According to DFT (PBEsol), MgScCu (#189) has an electronic density of states near the Fermi level (within about 0.2 eV) of 0.936 states/eV per atom.
According to DFT (PBEsol), InB<sub>2</sub>P<sub>3</sub> (#156) has an electronic density of states near the Fermi level (within about 0.2 eV) of 0.233 states/eV per atom.
At the r2SCAN-L level, AlB (#166) shows an electronic density of states near the Fermi level (within about 0.2 eV) of 0.193 states/eV per atom, an average electron speed at the Fermi level of 12.95 10⁵ m/s, a direction-averaged ω<sub>p</sub> of 9.567 eV, an in-plane Drude plasma frequency of 9.785 eV, a bare c-axis plasma frequency ω<sub>p</sub>,c of 9.116 eV and an orientation-averaged ρλ product of 7.630 10⁻¹⁶ Ω m².
At the DFT-LDA level, AgCoB (#129) (on the lattice of MgCoB) shows an electronic density of states near the Fermi level (within about 0.2 eV) of 0.451 states/eV per atom.